Computed values

monoclinic hafnium oxide, La on the Hf site paired with a H interstitial defect, net spin 1 μB at charge -1 and 0 μB at charge -2, in a metastable form at charge -1 by HISS + one-dimensional multiphonon theory with HSE06 coupling (remark: one charge is never the lowest (negative U); depends on where the coupling is taken; such values missed their lab check badly, and real capture can be far faster) => direct multiphonon capture cross-section at 300 K (electron capture at charge -1) 1.3e-19 cm²
O-vacancy defect in a-InGaZnO4 cooled at 3 K ps⁻¹, 168-atom sample no. 3, Fermi level at the conduction band minimum, against ½O2 by HSE06 (relaxed in HSE06) (remark: a learned potential made the glass; not checked against measurements) => formation energy at the most stable site (charge +2) 2.18 eV, formation energy at the most stable site (charge 0) 2.39 eV
amorphous In-Ga-Zn oxide (In:Ga:Zn = 1:4:1), Ga atom (bonded to 5 O; 3.88 Å from the defect) at interstitial H (charge +1; as a hydroxyl; nearest metals Ga at 2.5 Å, In at 2.7 Å, Ga at 2.8 Å, In at 3.1 Å and Ga at 3.2 Å) by HSE06 on r²SCAN geometries (remark: such values missed their lab check; a learned potential made the glass) => quadrupole coupling C_Q of ⁷¹Ga -17.2 MHz
O interstitial in 3:1:1 (In:Ga:Zn) amorphous In-Ga-Zn oxide, at a site where it rests at charge 0 as a peroxide ion, with O bonded to In at 2.26 Å, In at 2.29 Å, In at 2.31 Å, and O bonded to In at 2.27 Å, In at 2.28 Å, Fermi level at the conduction band minimum, against ½O2 by HISS (remark: a learned potential made the glass; not checked against measurements, and a related check on crystals missed; a single hole may be bound too weakly; one site in one model) => formation energy (charge -1) 0.16 eV
Ru3 cluster on Rh(111), lowest form found, unreacted with the surface by r²SCAN+rVV10 (remark: this method missed its lab check; the slab's magnetism may be an artefact; its magnetic state differs between methods) => binding energy per atom against isolated adatoms (positive if bound) 0.52 eV, energy to detach one atom as an isolated adatom 1.03 eV, energy per atom relative to the bulk metal 1.56 eV, binding energy per atom against free atoms (positive if bound) 5.11 eV
a shorted capacitor of monoclinic (P21/c) HfO2 (001) between Ti-ended TiN(111) electrodes, 8 cation planes thick, clamped to the polar phase's lattice, twofold axis a along the polar phase's long axis, rock-salt TiN strained to fit the film, abrupt single-domain model by PBEsol on r²SCAN+rVV10 geometries (remark: not checked against measurements) => out-of-plane electric field in the film (magnitude) 0.1 MV/cm
wurtzite GaN doped with 16.7% B on the cation sites, (0001) film at +3% biaxial strain, one quasi-random Ga40B8N48 cell, uniform polarization reversal through the layered hexagonal structure by r²SCAN+rVV10 => spontaneous polarization (half the charge switched along c) 134.6 μC/cm², mean travel of the anions relative to the cations 1.180 Å, effective charge of an anion over its travel -3.05 e
the aqueous equilibrium [Cu(H2O)4]⁺ + C6H4N3⁻ ⇌ [Cu(C6H4N3)(H2O)] + 3 H2O, ligand, in any protonation state: benzotriazole by r²SCAN-D4/SMD//B3LYP-D4 with 12 explicit outer waters (remark: the same calculation in ωB97M-V/SMD missed its lab check; the method's mean absolute error on like measurements is 1.9 log units) => log10 of the binding constant at 25 °C 10.0
pentatitanium trisilicide [#193], native Si interstitial, in an open site, not as a dumbbell, lowest such form found by r²SCAN + dilute-defect thermodynamics with r²SCAN vibrations (remark: not checked against measurements; uses lower magnetic states in which it wasn't relaxed) => log10 of the equilibrium concentration per lattice site at 400 °C (stoichiometric crystal) -11.7, log10 of the equilibrium concentration per lattice site at 400 °C (0.2 at.% excess Si) -2.5, log10 of the equilibrium concentration per lattice site at 400 °C (0.2 at.% excess Ti) -17.5
amorphous silicon oxycarbide with 9% C and no H (modelled as Si42C10O64), reaction Si-O + HF → Si-F + H-O of one molecule with one Si-O bond, at one 1.7 Å bond picked for a low transition state, with the attacked Si bonded to 3 O and 1 C, and the leaving O to 2 Si at an angle of 125° to the bond by r²SCAN on r²SCAN+rVV10 geometries (remark: barely checked against measurements; the glass is a bond-switching model; probably about 0.2 eV too low, to judge by coupled cluster on molecules) => transition-state energy (relative to the free gas and the empty glass) 0.10 eV, activation barrier (from the molecule's lowest state beside the bond) 0.39 eV
elementary step Al(Me-AMD)I* → Al(Me-AMD)* + I* over the Al–Rh-terminated (110) surface of RhAl, Me-amd: N,N'-dimethylacetamidinate by rev-vdW-DF2 => Al-I distance in the transition state (breaking bond) 3.03 Å, magnitude of the transition state's imaginary frequency (rigid slab) 20 cm-1, net Bader charge on the adsorbate in the transition state 0.68 e, zero-point correction to the forward barrier -0.01 eV
IrSi(011) surface reaction cyclo[CH(SiH)CHCHCHCH]* → cyclo[CH(Si)CHCHCHCH]* + H* (silicon termination, unit cell with b < a < c) by harmonic transition-state theory on RPBE//rev-vdW-DF2 => log10 of the forward rate constant in s⁻¹ (200 °C) 12.7, log10 of the forward rate constant in s⁻¹ (300 °C) 12.8, log10 of the forward rate constant in s⁻¹ (400 °C) 12.9, log10 of the backward rate constant in s⁻¹ (300 °C, per site at unit coverages) 12.1
hafnium nitride [#225], Pt on the N site by PBEsol on r²SCAN geometries (remark: not checked against measurements) => solution energy (against bulk Pt and N2) 6.38 eV
amorphous In-Ga-Zn oxide (In:Ga:Zn = 5:1:6), Zn atom (with a share of the trapped electrons; neighbours O at 1.93, 2.00 and 2.07 Å; nearest metal In at 2.54 Å; 1.54 Å from the defect) at an O vacancy (charge 0; the missing O was bonded to 1 In and 3 Zn; nearest metals In at 1.5 Å, Zn at 1.5 Å, Zn at 2.4 Å, Zn at 2.9 Å and In at 3.5 Å) by LAK on r²SCAN geometries (remark: such values missed their lab check; a learned potential made the glass; it may ionize in a larger cell) => quadrupole coupling C_Q of ⁶⁷Zn 20.4 MHz, field-gradient asymmetry η 0.25
HBr adsorbed on Si(111), with one CH3 on each top Si atom, coverage 0.87 per nm², intact by ωB97M-V//r²SCAN+rVV10 (remark: not checked against measurements) => adsorption energy (negative if bound) -0.14 eV
niobium trialuminide [#139], W on the Al site, the 4d Al site, D022 structure by r²SCAN + defect scattering theory (remark: not checked against measurements; only the initial slope, as a whole at.% may add far less; may not be converged with the cell's size; spin-orbit coupling would change it) => residual resistivity in the dilute limit (averaged over directions) 201 μΩ cm per at.%, residual resistivity in the dilute limit (along a) 203 μΩ cm per at.%, residual resistivity in the dilute limit (along c) 198 μΩ cm per at.%
benzaldehyde adsorbed on amorphous SiO2 with 2.1 OSiMe3 and 2.1 OH per nm², coverage 0.69 per nm², reacted: C8H9O (with CH3 from the surface, on Si) by rev-vdW-DF2//r²SCAN+rVV10 (remark: not checked against measurements; one small patch, and a learned potential made the glass; the surface is metastable, as it has a lower form; other products may be lower) => reactive adsorption energy from the gas (negative if exothermic) -1.70 eV
amorphous In-Zn mixed oxide with a molar In-to-Zn ratio of 1:2, 12 O atoms (those within 4 Å of the defect) at an O vacancy (charge 0; the missing O was bonded to 2 In and 3 Zn; nearest metals Zn at 2.0 Å, In at 2.0 Å, Zn at 2.1 Å, In at 2.2 Å and Zn at 2.5 Å) by DFT (r2SCAN) (remark: not checked against measurements; a learned potential made the glass; it may ionize in a larger cell) => mean initial-state O 1s binding-energy shift (relative to the same atoms without the defect) 0.01 eV
coherent rutile TiO2/SiO2 multilayer with periodic (101) stacking, 1 and 3 cation planes in turn, stress-free, space group P21, the ideal rutile cell's axes, single domain at 0 K and fixed strain by DFT (PBEsol) (remark: the same calculation in r2SCAN+rVV10 missed its lab check; functionals disagree on how polar it is; the cell is polar, so this may be a frozen ferroelectric's response; undoped rutile TiO2 comes out much too soft) => lowest principal static permittivity 14.8, middle principal static permittivity 44.9, highest principal static permittivity 46.6
single Zn atom adsorbed on a two-monolayer pseudomorphic Zn film on Cu(111) by transition-state theory on RPBE with r²SCAN+rVV10's prefactor (remark: not checked against measurements; the added element's arrangement is assumed; only a scale, as the barrier is under 3 kT) => rate per path of hopping in the easiest direction (25 °C) 2e+11 s⁻¹, rate per path of hopping in the easiest direction (100 °C) 2.5e+11 s⁻¹, rate per path of hopping in the easiest direction (250 °C) 3.3e+11 s⁻¹, rate per path of hopping in the easiest direction (400 °C) 3.9e+11 s⁻¹
gas-phase dissociation Mg(vinyl)2⁻ → Mg(vinyl)⁻ + C2H3 by ωB97M-V//ωB97X-D3(BJ) (remark: not checked against measurements) => dissociation energy at 0 K 2.31 eV
MoI4 adsorbed on Mo(321) by RPBE//rev-vdW-DF2 (remark: the same calculation in rev-vdW-DF2 missed its lab check; some starts fell apart, so it may be short-lived) => adsorption energy (negative if bound) -4.55 eV, formation energy (against Mo(s), HI(g) and H2(g)) -5.68 eV
O-adsorbed Ru(10-10) (θ = 1.1 O/nm², initially adsorbate-free surface), reaction O(g) → O(surface), 0.92 nm² cell by r²SCAN+rVV10 (remark: this method missed its lab check; its electronic state is in doubt; r2SCAN+rVV10's magnetism here may be an artefact) => mean reaction energy (from zero up to this coverage) -5.70 eV
platinum [#225], decohesion between adjacent (111) planes by DFT (r2SCAN) (remark: this method missed its lab check; a lower, probably false magnetic state was set aside; leaves out plastic flow and lattice trapping) => Griffith mode-I fracture toughness (lowest over the crack front's directions) 0.74 MPa m^0.5, Griffith mode-I fracture toughness (highest over the crack front's directions) 0.75 MPa m^0.5
gaseous Ga(OH2), name: aquagallium by ωB97X-D3(BJ) => Ga-O distance 2.458 Å
H-terminated Si0.5Ge0.5(100)-(2×1) with one H per dimer atom, reaction Si-H* + GaMe3 → Si-GaMe2* + CH4 (ligand exchange on a hydrogen-ended surface), 1.22 nm² cell by rev-vdW-DF2//r²SCAN+rVV10 (remark: not checked against measurements; one random arrangement of the alloy) => adsorption energy before reaction (negative if bound) -0.43 eV, reaction energy (from the separated reactants to the separated products) -0.95 eV, reaction energy (from the separated reactants to the adsorbed products, before desorption) -1.09 eV, desorption energy of the gaseous product 0.14 eV
gas-phase ion-pair formation e⁻ + BeMe2 → BeMe⁺ + CH3⁻ + e⁻ by r²SCAN-D4//ωB97X-D3(BJ) (remark: not checked against measurements) => thermochemical threshold energy at 0 K 11.74 eV
Cu2O(100) with 5.6 bridging OH/nm² (model of native copper oxide), reaction O-[C4H12NSi]* + HfCl4 → O-HfCl3* + [C4H12NSi]Cl at a full inhibitor layer of bis(dimethylamino)dimethylsilane (bound by SiMe2(NMe2)2 + H* → SiC4H12N* + C2H7N; 1.4 per nm²), 1.43 nm² cell, gas at 10 Pa by transition-state theory on HSE06-D3(BJ)//r²SCAN+rVV10 (remark: not checked against measurements; with estimated vibrations) => log10 of the rate constant of the reaction from the adsorbed state in s⁻¹ (250 °C) -9.2
amorphous Ga2O3 (a-Ga2O3), O atom (bonded to 3 Ga at 1.85 to 1.98 Å) (the higher in coupling of 2 such), defect-free, quenched sample 4 by r²SCAN with semicore states (remark: such values missed their lab check; a learned potential made the glass) => quadrupole coupling C_Q of ¹⁷O 6.71 MHz
fcc Ca [Fm-3m] by hybrid DFT (HSE06) (remark: not checked against measurements) => product ρλ of resistivity and mean free path (constant mean free path) 12.9 ×10⁻¹⁶ Ω m²
carbon [#227], ordered alloy with Ga substituting for 1 of 16 C atoms, neutral C15Ga cell of symmetry F-43m, in shear on (111) along [11-2], other stresses relaxed by DFT (r2SCAN) => true shear stress (at 21% shear strain) 52.1 GPa, true shear stress (at 22.8% shear strain) 53.3 GPa, true shear stress (at 23.6% shear strain) 53.1 GPa, true shear stress (at 24.1% shear strain) 49.8 GPa
wurtzite AlN with 16.7% Zn and 16.7% Hf on the cation sublattice, (0001) film at +3% biaxial strain, one quasi-random Al32Zn8Hf8N48 cell by HSE06 on r²SCAN+rVV10 geometries (remark: this method missed its lab check) => theoretical band gap (counting any defect levels) 3.20 eV